DFT results

[r²SCAN on HSE06 geometries] GaN, Zn_Ga–F_N, charge 0, spin 1/2, about C1 symmetry, nucleus: Ga with 3 N at 1.95 to 1.96 Å, with the most spin (remark: this charge is never the stable one): CQ(⁶⁹Ga) = 24.6 MHz, net unpaired spin inside the atomic Voronoi polyhedron = 0.377 electrons
[DD-PBE0 on HSE06 geometries] β-Ga₂O₃, Zn_Ga–Zn_Ga, charge -1, spin 1/2, on the Ga site with 4 O at a mean 1.84 Å and the Ga site with 4 O at a mean 1.84 Å, about Cs symmetry, nucleus: Ga with 6 O at 1.95 to 2.02 Å, 3.46 Å from the atom with the most spin: CQ(⁶⁹Ga) = -12.1 MHz, net unpaired spin inside the atomic Voronoi polyhedron = -0.001 electrons